{"formula": "clean surface of InGaZnO4 in the amorphous phase", "case": "O atom (in C2H3O2; bonded to C, and to Zn of the surface) of reacted acetic acid (split into C2H3O2 (on In and Zn) and H (on O)), coverage 0.86 × 10¹⁴ cm⁻²", "xc": "r2SCAN+rVV10", "remark": "one small patch, and a learned potential made the glass; other products may be lower", "O–C bond length [Å]": 1.28, "bond length between adsorbate O and surface Zn [Å]": 2.05, "z − z(top heavy atom of the adsorbate-free surface) [Å]": -0.1}
{"formula": "the gas-phase dissociation Rh(CO)(PMe3)⁻ → Rh(CO)⁻ + PMe3", "xc": "ωB97M-V//ωB97X-D3(BJ)", "remark": "not checked against measurements", "reaction energy for dissociation at 0 K [eV]": 1.63}
{"formula": "Al-terminated θ-CuAl2(110) roughened by a half-monolayer strip of its own atoms between two straight steps", "case": "cut with its top layer 1.35 Å above the next (Al) layer, termination variant 1, steps about 12.7 Å apart, 122 Å² surface cell", "xc": "LAK + Boltzmann transport", "remark": "the same calculation in r2SCAN missed its lab check on pure metals", "non-specularity 1 − p of electron scattering (0 if specular)": 0.814, "⟨Δρ·d⟩ per surface, average over current directions, thick film [μΩ cm nm]": 10.94, "thick-film resistivity increase times thickness per surface for current along [001], parallel to the steps [μΩ cm nm]": 8.88, "(ρ − ρ_bulk)·t per surface of a thick film (current along [1-10], ⊥ steps) [μΩ cm nm]": 13.00}
{"formula": "a-W60N15O25", "case": "quenched from the melt, no thermal motion", "xc": "r2SCAN + Kubo-Greenwood on PBEsol geometries", "remark": "this method missed its lab check on glasses; its elements have begun to separate, so it may depend on the cell's size; a learned potential made the glass", "residual resistivity [uOhm cm]": 282}
{"formula": "gas-phase reaction BiH2(SH) → BiH + H2S", "xc": "ωB97M-V//PBE0-D3(BJ)", "remark": "not checked against measurements; the products need a change of spin", "one-step enthalpic barrier at 298 K [kJ/mol]": 125.0, "ΔG‡ (298 K, 1 bar), one step [kJ/mol]": 125, "ΔG‡ (500 K, 1 bar), one step [kJ/mol]": 125, "ΔG‡ (700 K, 1 bar), one step [kJ/mol]": 125}
{"formula": "TiN(111) surface with a full O monolayer at bulk-continuation N sites, one in three O present as O-H", "case": "reaction O-H* + MoO2Cl2 → O-MoO2Cl* + HCl at a full inhibitor layer of trimethoxy(propyl)silane (bound by Si(nPr)(OMe)3 + H* → SiC5H13O2* + CH4O; 1.8 per nm²), less one molecule per cell,, 1.62 nm² supercell, gas pressure 10 Pa", "xc": "transition-state theory on rev-vdW-DF2//r2SCAN+rVV10", "remark": "not checked against measurements; from a constrained structure, not a true saddle; the products lie above the transition state; with estimated vibrations", "lg(r_net / s⁻¹) per site, competing pathways excluded, T = 250 °C": 4.0, "lg(r_net / s⁻¹) per site, competing pathways excluded, T = 400 °C": 3.3, "lg(r_net / s⁻¹) per site, competing pathways excluded, T = 550 °C": 2.7}
{"formula": "anatase TiO2 co-doped with 1 Er on Ti and 1 F on O sites per 8 formula units", "case": "lowest-energy ordering found, mechanically free, monoclinic Cm, ideal anatase axes chosen so that a ≤ b", "xc": "LDA", "remark": "the same calculation in r2SCAN+rVV10 missed its lab check; functionals disagree on whether it's polar; the cell is polar, so this may be a frozen ferroelectric's response", "frequency of the soft mode polarized along a [cm^-1]": 270, "frequency of the soft mode polarized along b [cm^-1]": 53, "soft TO mode frequency for E ∥ c [cm^-1]": 356, "a-axis soft-mode contribution normalized to the a-axis ionic dielectric constant": 0.34, "Δε_soft/ε_ion along b": 0.17, "soft-mode share of the c-axis lattice permittivity": 0.22}
{"formula": "RuCpEt(CO)2 adsorbed on hydroxylated monoclinic HfO2(-111), with 2.3 terminal OH and 2.3 bridging OH per nm²", "case": "undissociated, 0.76 molecules/nm²", "xc": "r2SCAN+rVV10", "deformation energy of the substrate [eV]": 0.17, "E_def(adsorbate) [eV]": 0.08, "interaction energy of adsorbate and substrate frozen in their adsorbed geometries [eV]": -1.50, "nonlocal dispersion contribution to the adsorption energy [eV]": -0.65}
{"formula": "cubic AlP", "sg": "No. 216", "case": "Zr_Al at the (111) intrinsic stacking fault, charge state +1", "xc": "PBEsol on rescaled r2SCAN geometries (VASP)", "remark": "not checked against measurements; uncertain by about 0.005 eV from the potential step across the fault", "dopant segregation energy at the site closest to the fault plane, taken from the side of the polar fault with the lower dopant energy, negative values meaning segregation is favored [eV]": -0.053, "minimum segregation energy over sites near the planar fault, for the side of the polar fault on which the defect has the lower energy, negative if bound to the fault [eV]": -0.057}
{"formula": "the second transition state in the aqueous cleavage of the Si-H bond of Si(SiH3)(OH)2-H (a cluster model of silicon) by HF2⁻", "case": "3 further explicit waters, etchant at 1 mol/L, associative path; at this point: Si-H breaks and H transfer", "xc": "B3LYP-D4/C-PCM", "Si–H_LG distance (LG: leaving group) [Å]": 1.816, "imaginary frequency magnitude [cm^-1]": 307}
{"formula": "diamond cubic Si", "sg": "No. 227", "case": "complex formed by a substitutional B dopant and the H interstitial, charge 0, C3v symmetry, local vibrational mode: the highest of 3, an asymmetric B-H-Si stretch", "xc": "r2SCAN", "remark": "rough, as the stretch pulls hard on its neighbours", "harmonic vibrational frequency [cm^-1]": 1996, "vibrational wavenumber in the harmonic approximation using a cell with 64 sites and a single k point [cm^-1]": 1983, "wavenumber ν̃ in the harmonic approximation for ²H on the defect's H site [cm^-1]": 1425}
{"formula": "SiMe3(NMe2) adsorbed on hydroxylated anatase TiO2(001), with 4.7 terminal OH per nm²", "case": "coverage 0.78 per nm², reacted: SiC5H16N (with H from the surface, unbound)", "xc": "ωB97M-V//r2SCAN+rVV10", "remark": "not checked against measurements; the real surface's reconstruction is left out; other products may be lower", "reactive adsorption energy from the gas (negative if exothermic) [eV]": -1.28}
{"formula": "polar orthorhombic (Pca21) ZrO2 with Ti on 6.25% of the cation sites", "case": "(001)-oriented film at -2% biaxial strain, single Zr30Ti2O64 special quasirandom structure", "xc": "r2SCAN+rVV10", "Bader charge of Ti (average) [e]": 2.35, "Bader charge of Zr (average) [e]": 2.69, "Bader charge of O (average) [e]": -1.33}
{"formula": "surface reaction CH3C(O)NCH2(ads) + O(ads) → CH3C(O)NCH(ads) + OH(ads) on Ni(111)", "xc": "optB88-vdW//rev-vdW-DF2", "remark": "the same calculation in rev-vdW-DF2 missed its lab check", "reaction barrier referenced to the separately adsorbed reactants [eV]": 1.48}
{"formula": "CoSi2", "sg": "Fm-3m", "case": "randomly placed Si atoms on Co sites, 5.8 per 100 lattice sites, or 17% of the Co sites", "xc": "r2SCAN on PBEsol geometries", "N(E_F) [states/(eV atom)]": 0.26}
{"formula": "Cu substituting for Ni at the Σ3 (111)[1-10] symmetric tilt grain boundary in CsCl-type NiAl", "case": "1.76 solute atoms per nm²", "xc": "RPBE", "remark": "not checked against measurements", "most-stable-site segregation energy, bulk NiAl same-site reference, negative when bound [eV]": -0.19}
{"formula": "a-InGaZnO (In:Ga:Zn = 2:2:1)", "case": "O atom (of a hydroxyl; neighbours Zn at 1.99 Å (which has 4 O), In at 2.12 Å (6 O), In at 2.55 Å (6 O); H at 0.985 Å; 0.98 Å from the defect) at interstitial H (charge +1; as a hydroxyl; nearest metals Zn at 2.5 Å, Zn at 2.7 Å, Ga at 2.8 Å, In at 2.8 Å and In at 2.9 Å)", "xc": "HSE06 on r2SCAN geometries", "remark": "such values missed their lab check; a learned potential made the glass", "¹⁷O quadrupole coupling constant (C_Q) [MHz]": -5.54, "quadrupolar asymmetry parameter η_Q": 0.51}
{"formula": "MoH2Cp adsorbed on Mo(321)", "xc": "r2SCAN+rVV10//rev-vdW-DF2", "remark": "the same calculation in rev-vdW-DF2 missed its lab check", "formation energy w.r.t. Mo(s) + CH4(g) + H2(g) [eV]": 2.72}
{"formula": "t-HfO2:Fe (P42/nmc) with 6.25% Fe on the cation sublattice and 1.56% charge-compensating V_O on the O sublattice", "case": "zero stress, one Hf30Fe2O63 special quasirandom structure (SQS)", "xc": "r2SCAN+rVV10", "remark": "this method missed its lab check; the tetragonal cell is distorted, and is tetragonal only on average", "average clamped static dielectric constant": 30.9, "smallest principal value of ε_r^S (static)": 19.6, "intermediate principal static κ at fixed strain": 29.6, "ε_max^S (static, largest principal value)": 43.4}
{"formula": "a-InGaZnO (In:Ga:Zn = 1:3:2)", "case": "Ga atom (bonded to 4 O; 3.52 Å from the defect) at an O vacancy (charge +2; the missing O was bonded to 2 In and 1 Zn; nearest metals In at 2.2 Å, In at 2.5 Å, Zn at 2.7 Å, Ga at 3.4 Å and Ga at 3.5 Å)", "xc": "LAK on r2SCAN geometries", "remark": "such values missed their lab check; a learned potential made the glass; includes a lasting rearrangement of the glass", "NQCC C_Q for Ga-71 [MHz]": 38.4}
{"formula": "I-loss channel forming CHBrI⁻ in DEA to gaseous CHBrI2", "xc": "B2GP-PLYP-D3(BJ)//ωB97X-D3(BJ)", "remark": "not checked against measurements", "0 K thermochemical limit for the reaction [eV]": 0.20}
{"formula": "non-crystalline SiO2 with 4.1 surface OH groups per square nanometer", "case": "bis(cyclopentadienyl)cobalt adsorbed on a full inhibitor layer of (dimethylamino)trimethylsilane (bound by SiMe3(NMe2) + H* → SiC3H9* + C2H7N; 2.8 per nm²), in-plane cell area 1.45 nm²", "xc": "optB88-vdW//r2SCAN+rVV10", "remark": "not checked against measurements; one patch of a glass that a learned potential made; the slab has a lower form", "energy of molecular adsorption, with negative values meaning bound [eV]": -0.71}
{"formula": "triclinic RhBi2", "sg": "No. 2", "case": "r2SCAN-optimized geometry with lattice parameters a < b < c", "xc": "r2SCAN+SOC", "remark": "without dispersion, so weakly bound layers or chains may lie too far apart", "ρλ product (constant mean free path, from the direction-averaged conductivity) [×10⁻¹⁶ Ω m²]": 98.5}
{"formula": "wurtzite AlN", "sg": "P63mc", "case": "H on N's site, charge +2, no free-carrier scattering, 1e20 defects/cm³, 300 K, relaxation-time approximation", "xc": "r2SCAN + T-matrix and Boltzmann transport", "remark": "this method missed its lab check on dopants that give free carriers; the defect's scattering is probably a little low", "frequency up to which the spectral thermal conductivity integrates to 50% of κ_lat [THz]": 3.1, "phonon mean free path Λ corresponding to a normalized cumulative thermal conductivity of 50% [nm]": 750}
{"formula": "a free-standing (-111) film of 6 cation layers cut from monoclinic (P21/c) ZrO2", "case": "bare, doped with 2 Y for Zr and 1 O vacancy per 44 Å² cell, dopants in the middle layers", "xc": "PBEsol on r2SCAN+rVV10 geometries", "remark": "not checked against measurements", "solution energy E_sol with respect to C-type Y2O3 and monoclinic ZrO2 [eV per Y]": 0.661, "absolute difference in vacuum-level step between the doped and undoped films [eV]": 0.36}
{"formula": "Zn + Os system (two neutral atoms in free space)", "case": "energies in the center-of-mass system, classical scattering by the repulsive branch of the lowest state identified", "xc": "scalar-relativistic CCSD(T)", "remark": "not checked against measurements", "σ_m at 100 eV [Å²]": 4.42}
{"formula": "surface decomposition of AlClI3* to AlClI2* + I* on the Al termination of Al3Ta(110)", "xc": "optB88-vdW//rev-vdW-DF2", "remark": "this method puts whole depositions too far uphill; a bond is so stretched that an adsorbate may be little more than its pieces", "reaction energy for separately adsorbed reactants and products [eV]": -0.73}
{"formula": "reaction Ni(EtCp)2* → Ni(cyclo[C(CHCH3)CHCHCHCH])(EtCp)* + H* on Ni-terminated δ-Ni2Si(100) (axes b < a < c) precovered with 22.9 Ni per nm²", "case": "slab cell with a surface area of 1.57 nm²", "xc": "harmonic transition-state theory on rev-vdW-DF2", "remark": "this method missed its lab check on clean surfaces' barriers; may be too fast, as any rise to the separated fragments isn't counted", "log10 of the forward rate constant in s⁻¹ at 200 °C": 12.1, "log10 of the forward rate constant in s⁻¹ at 300 °C": 12.2, "log10 of the forward rate constant in s⁻¹ at 400 °C": 12.3, "log10 of the reactive sticking probability at 300 °C": 0.0}
{"formula": "single Cu adatom on a pseudomorphic Cu monolayer on Ru(0001)", "xc": "transition-state theory on r2SCAN+rVV10", "remark": "not checked against measurements; the added element's arrangement is assumed", "k_hop per path along the easiest direction (T = 25 °C) [s⁻¹]": 8.1e+10}
{"formula": "AlF3···SiH4 precursor complex on the gas-phase silylation pathway to Al(SiH3)F2 + HF", "case": "spin multiplicity 1", "xc": "PBE0-D3(BJ)//ωB97X-D3(BJ)", "remark": "not checked against measurements", "H(298 K) − ΣH(free reactants, 298 K) [kJ/mol]": -33.9}
{"formula": "sinoite (Si2N2O)", "case": "B at the Si position, charge -1, C1 symmetry, local vibrational mode: the highest of 3, mostly of atoms other than the defect's B, in a phonon gap", "xc": "PBEsol at r2SCAN's lattice", "remark": "its lab check passed, but had no case like this", "harmonic vibrational frequency [cm^-1]": 844}
{"formula": "the aqueous cleavage of the Si-C bond of Si(OH)3-CH2OH (a cluster model of a low-k film, as made or after a plasma) by F⁻", "case": "3 further explicit waters, etchant at 1 mol/L, associative path", "xc": "ωB97M-V/C-PCM//B3LYP-D4", "remark": "this method missed its lab check; the change with temperature is unreliable", "log₁₀(k_TST/s⁻¹) per bond (80 °C, [etchant] = 1 M)": -7.8}